crystal, symmetry, system, method, remark, result
γ-TeO2, P212121, "(001) surface, ending in O over Te, from the bulk band edges", r2SCAN meta-GGA, -, ionization potential (IP) 7.27 eV
YAg2Zn3 (10-10), P6/mmm, terminated by half a layer of Ag over 2 Zn, r2SCAN meta-GGA, -, WF 4.01 eV
BaSrAg3 (010), Cmcm, terminated by Sr over Ag, r2SCAN meta-GGA, -, surface energy per unit area 0.44 J m⁻²
SrSn2O3 (010), Pcca, terminated by 2 Sn over 3 O, r²SCAN+rVV10, -, surface energy per unit area 0.08 J m⁻²
A15 Nb3Al, -, isolated V solute atom, r2SCAN meta-GGA, it replaces Al; with a chemical potential of -1.05 eV for the replaced atom, dissolution energy from the elemental solute -0.61 eV
β-Si3N4, P63/m, Mg on Si's site next to Mg on Si's site, PBE0, the host may rearrange around Mg_Si–Mg_Si(0), complex binding energy for Mg_{Si}[0] + Mg_{Si}[0] → (Mg_{Si}-Mg_{Si})[0] (energy released on pairing) 1.83 eV
zinc-blende InP, F-43m, interstitial Ti, r²SCAN+rVV10 with HSE06 band edges, further charges may be stable, PL band width W(300 K) for electron capture by the +3 state 0.24 eV
GaAlF6 (11-20), R-3, "terminated by 2 F over F, from the bulk band edges", r2SCAN meta-GGA, -, E_vac − E_CBM 5.11 eV
Mg2CdS3, Fdd2, "(010) surface, ending in MgCdS2 over S", r2SCAN meta-GGA, -, position of filled surface states above the valence band edge 0.11 eV; azimuthally averaged tensile surface stress 0.0 N/m
CsSbH2Cl8, P-1, "Sr substitutional on Cs, in equilibrium with the competing phases the host would decompose into", r²SCAN+rVV10 with HSE06 band edges, -, formation energy at the VBM for charge state +1 -1.29 eV; formation energy at the VBM for charge state -1 3.72 eV
nisbite (NiSb2), -, "(101) face, terminated by Sb over Ni", r2SCAN meta-GGA, -, surface energy per unit area 0.62 J m⁻²
SrTiN2, P4/nmm, vacancy on the Ti sublattice, r²SCAN with HSE06 band edges, -, charge-state transition level (4−/3−) referenced to the VBM 1.90 eV; charge-state transition level (4−/3−) under the CBM 0.05 eV
Sc3InO (100), Pm-3m, terminated by ScIn over Sc2O, r2SCAN meta-GGA, -, WF 3.43 eV
zinc-blende GaAs, F-43m, B on Ga's site next to N on As's site, HSE06 hybrid DFT, B_Ga–N_As(-2) has rearranged away from the named sites, metastable charge-state transition level (2−/−) referenced to the VBM 0.45 eV; metastable charge-state transition level (2−/−) under the CBM 0.90 eV
Eu5Pb3 (110), I4/mcm, "terminated by 2 Eu over Pb and, on the other side, terminated by Eu2Pb2 over 2 Eu", r2SCAN meta-GGA, -, surface energy averaged over both terminations 0.84 J m⁻²; mean direction-averaged surface stress (tensile positive) 0.1 N/m
Mg2MnTi3S8, R-3m, "(01-12) surface, ending in half a plane of Mg over 2 S", r2SCAN meta-GGA, -, WF 4.69 eV
Pd3PtSe8, R-3m, -, r²SCAN+rVV10, -, NN Pt–Se separation 2.50 Å; NN Pd–Se separation 2.51 Å
NiB4O7, Cmcm, "(100) surface, ending in O over B", r²SCAN+U, -, position of filled surface states above the valence band edge 0.89 eV; azimuthally averaged tensile surface stress 3.1 N/m
Ca3Al2P4, C2/c, "v_{Ca} migration, ion charge: 2, path: the easiest", HSE06 on a learned potential's paths, -, Em 0.94 eV
YCoGa (101), Pnma, terminated by Y over YGa, r2SCAN meta-GGA, -, μ_loc (topmost Co atoms) 1.49 μ_B
Ge3O4, Pbam, "(010) surface, ending in Ge over O and O, from the bulk band edges", r2SCAN meta-GGA, -, E_vac − E_CBM 3.40 eV
Mg5In5Ga2 (31-3), C2/m, terminated by Mg5In5Ga2 over Mg5In5Ga2, r2SCAN meta-GGA, -, WF 3.80 eV
4H-SiC, -, P substitutional on C neighboring a vanadium substitutional on Si, r2SCAN meta-GGA, -, complex binding energy for P_{C}[+] + V_{Si}[+] → (P_{C}-V_{Si})[2+] (energy released on pairing) 0.27 eV; complex binding energy for P_{C}[+] + V_{Si}[0] → (P_{C}-V_{Si})[+] (energy released on pairing) 0.73 eV; complex binding energy for P_{C}[+] + V_{Si}[−] → (P_{C}-V_{Si})[0] (energy released on pairing) 1.23 eV
B4 ZnO, -, Na substitutional on Zn neighboring a S substitutional on O, r2SCAN meta-GGA, a level of Na_Zn may be missing, complex binding energy for Na_{Zn}[−] + S_{O}[0] → (Na_{Zn}-S_{O})[−] (energy released on pairing) -0.15 eV